| Compound | Space group | System | Method | Remark | Result |
|---|---|---|---|---|---|
| SnHfSc | P4/nmm, no. 129 | (100) surface plane, 10.5 Å slab | r2SCAN meta-GGA | - | mean nearest-neighbour (NN) spacing 2.966 Å; distance between the top and bottom atomic planes of the slab 8.541 Å; minimum distance between any two atoms 2.905 Å |
| HfSc₂Ge₂ | P4/mbm, no. 127 | (100) surface plane, 10.7 Å slab | r2SCAN meta-GGA | - | mean nearest-neighbour (NN) spacing 2.701 Å; distance between the top and bottom atomic planes of the slab 9.360 Å; minimum distance between any two atoms 2.552 Å |
| WSi | - | (101) thin film, ~11 Å thick, outermost Si replaced by Ge | DFT (PBEsol) | - | mean nearest-neighbour (NN) spacing 2.564 Å; vertical distance between the top and bottom atoms 10.37 Å; minimum distance d_min from a substitution site to any atom in the rest of the slab 2.623 Å |
| InCu₂Hf | Fm3̄m, no. 225 | (110) surface plane, 8.9 Å slab | r2SCAN meta-GGA | - | mean nearest-neighbour (NN) spacing 2.705 Å; distance between the top and bottom atomic planes of the slab 7.120 Å; minimum distance between any two atoms 2.663 Å |
| TaAlB | Cmcm | (100) surface, 9.9 Å film | r2SCAN meta-GGA | - | mean nearest-neighbour (NN) spacing 2.201 Å; distance between the top and bottom atomic planes of the slab 8.417 Å; minimum distance between any two atoms 1.696 Å |
| AlCd₂AgO₄ | I4̄2m, no. 121 | (100) surface plane, 10.1 Å slab | HSE06 hybrid DFT | - | mean nearest-neighbour (NN) spacing 1.914 Å; distance between the top and bottom atomic planes of the slab 9.444 Å; minimum distance between any two atoms 1.728 Å |
| Nb₂TaTiN₄ | P4mm, no. 99 | (110) surface plane, 8.6 Å slab | r2SCAN meta-GGA | - | mean nearest-neighbour (NN) spacing 2.120 Å; distance between the top and bottom atomic planes of the slab 7.128 Å; minimum distance between any two atoms 1.991 Å |
| ordered InP₀.₅As₀.₅ | Pmn2₁, no. 31 | (110) surface plane, 8.2 Å slab | HSE06 hybrid DFT | - | mean nearest-neighbour (NN) spacing 2.572 Å; distance between the top and bottom atomic planes of the slab 6.927 Å; minimum distance between any two atoms 2.448 Å |
| Zn₂AgBO₄ | I4̄2m, no. 121 | (100) surface plane, 4.7 Å slab | r2SCAN meta-GGA | - | mean nearest-neighbour (NN) spacing 1.714 Å; distance between the top and bottom atomic planes of the slab 3.843 Å; minimum distance between any two atoms 1.441 Å |
| AgSbTe₂ | C2/m, no. 12 | (010) surface plane, 6.5 Å slab | r2SCAN meta-GGA | - | mean nearest-neighbour (NN) spacing 2.923 Å; distance between the top and bottom atomic planes of the slab 4.257 Å; minimum distance between any two atoms 2.905 Å |
| Ga₂AuLa₃ | P4/mmm, no. 123 | (110) surface plane, 5.3 Å slab | r2SCAN meta-GGA | - | mean nearest-neighbour (NN) spacing 3.113 Å; distance between the top and bottom atomic planes of the slab 3.251 Å; minimum distance between any two atoms 3.025 Å |
| LiCl₂ | P1̄, no. 2 | (100) surface plane, 14.0 Å slab | DFT (PBEsol) | - | mean nearest-neighbour (NN) spacing 2.251 Å; distance between the top and bottom atomic planes of the slab 11.95 Å; minimum distance between any two atoms 2.053 Å |
| CoPS | P2₁/c, no. 14 | (110) surface plane, 11.3 Å slab | r2SCAN meta-GGA | - | mean nearest-neighbour (NN) spacing 2.157 Å; distance between the top and bottom atomic planes of the slab 11.13 Å; minimum distance between any two atoms 2.095 Å |
| MgHg2Se3 | Imm2 | (100) surface, 4.3 Å film | HSE06 hybrid DFT | - | mean nearest-neighbour (NN) spacing 2.539 Å; distance between the top and bottom atomic planes of the slab 2.583 Å; minimum distance between any two atoms 2.511 Å |
| InAu₅ | P2/m, no. 10 | (110) surface plane, 5.7 Å slab | r2SCAN meta-GGA | doubtful: the cells may differ in a second way, such as a distortion that only some of them made, so their differences needn't come from the stated change | mean nearest-neighbour (NN) spacing 2.698 Å; distance between the top and bottom atomic planes of the slab 4.170 Å; minimum distance between any two atoms 2.691 Å |
| FeCr2S4 | C2/m | (001) surface, 5.1 Å film | r2SCAN meta-GGA | - | mean nearest-neighbour (NN) spacing 2.169 Å; distance between the top and bottom atomic planes of the slab 4.239 Å; minimum distance between any two atoms 2.125 Å |
| Ga₂In₃P₄Sb | R3m, no. 160 | (112̄0) surface plane, 6.2 Å slab | r2SCAN meta-GGA | - | mean nearest-neighbour (NN) spacing 2.469 Å; distance between the top and bottom atomic planes of the slab 5.347 Å; minimum distance between any two atoms 2.313 Å |
| Co2Pt | C2/m | (100) surface, 11.6 Å film | DFT (PBEsol) | - | mean nearest-neighbour (NN) spacing 2.492 Å; distance between the top and bottom atomic planes of the slab 10.15 Å; minimum distance between any two atoms 2.434 Å |
| ordered LaAs₀.₅Sb₀.₅ | P6₃/mmc, no. 194 | (112̄0) surface plane, 4.4 Å slab | r2SCAN meta-GGA | - | mean nearest-neighbour (NN) spacing 2.944 Å; distance between the top and bottom atomic planes of the slab 2.360 Å; minimum distance between any two atoms 2.869 Å |
| Sn₄Rh | I4₁/acd, no. 142 | (001) surface plane, 5.8 Å slab | r2SCAN meta-GGA | - | mean nearest-neighbour (NN) spacing 2.734 Å; distance between the top and bottom atomic planes of the slab 2.866 Å; minimum distance between any two atoms 2.734 Å |
| Zn₃Ca₂Sr₂ | R3̄m, no. 166 | (101̄1) surface plane, 8.9 Å slab | r2SCAN meta-GGA | - | mean nearest-neighbour (NN) spacing 3.097 Å; distance between the top and bottom atomic planes of the slab 7.593 Å; minimum distance between any two atoms 2.981 Å |
| Hf2AlN MAX phase | P63/mmc | (10-10) surface, 13.7 Å film | r2SCAN meta-GGA | - | mean nearest-neighbour (NN) spacing 2.375 Å; distance between the top and bottom atomic planes of the slab 12.34 Å; minimum distance between any two atoms 2.179 Å |
| GaInAuCa | C2/m, no. 12 | (100) surface plane, 10.4 Å slab | DFT (PBEsol) | - | mean nearest-neighbour (NN) spacing 2.772 Å; distance between the top and bottom atomic planes of the slab 8.549 Å; minimum distance between any two atoms 2.621 Å |
| ordered InAs₀.₄Sb₀.₆ | Imm2, no. 44 | (010) surface plane, 11.2 Å slab | r2SCAN meta-GGA | - | mean nearest-neighbour (NN) spacing 2.703 Å; distance between the top and bottom atomic planes of the slab 9.587 Å; minimum distance between any two atoms 2.625 Å |
| BiAuBaSe₃ | P2₁/m, no. 11 | (010) surface plane, 4.2 Å slab | DFT (PBEsol) | - | mean nearest-neighbour (NN) spacing 2.663 Å; distance between the top and bottom atomic planes of the slab 2.869 Å; minimum distance between any two atoms 2.510 Å |
| Pd₂GeO₆ | C2/m, no. 12 | 2D form, 2L | r²SCAN+D3(BJ) | - | mean nearest-neighbour (NN) spacing 1.951 Å; vertical distance between the top and bottom atoms 6.397 Å; mean interlayer distance 4.420 Å |
| Ga₂Co₄Ca₃ | C2/m, no. 12 | (001) surface plane, 7.7 Å slab | r2SCAN meta-GGA | - | mean nearest-neighbour (NN) spacing 2.526 Å; distance between the top and bottom atomic planes of the slab 6.279 Å; minimum distance between any two atoms 2.308 Å |
| ScYSi | I4/mmm, no. 139 | (001) surface plane, 7.6 Å slab | r2SCAN meta-GGA | - | mean nearest-neighbour (NN) spacing 2.951 Å; distance between the top and bottom atomic planes of the slab 5.310 Å; minimum distance between any two atoms 2.896 Å |
| In₂CdGeAs₄ | I4̄2m, no. 121 | (100) surface plane, 9.0 Å slab | r2SCAN meta-GGA | - | mean nearest-neighbour (NN) spacing 2.605 Å; distance between the top and bottom atomic planes of the slab 8.942 Å; minimum distance between any two atoms 2.479 Å |
| In3Te | R-3m | (11-20) surface, 4.1 Å film | r2SCAN meta-GGA | - | mean nearest-neighbour (NN) spacing 2.940 Å; distance between the top and bottom atomic planes of the slab 2.790 Å; minimum distance between any two atoms 2.932 Å |
| IrTi₄Zr | C2/m, no. 12 | (100) surface plane, 16.1 Å slab | r2SCAN meta-GGA | - | mean nearest-neighbour (NN) spacing 2.561 Å; distance between the top and bottom atomic planes of the slab 15.07 Å; minimum distance between any two atoms 2.113 Å |
| Al₆Ta | - | (101) thin film, ~8 Å thick ({771} of the parent cubic lattice), outermost Al replaced by Ga | DFT (PBEsol) | - | mean nearest-neighbour (NN) spacing 2.730 Å; vertical distance between the top and bottom atoms 7.737 Å; minimum distance d_min from a substitution site to any atom in the rest of the slab 2.734 Å |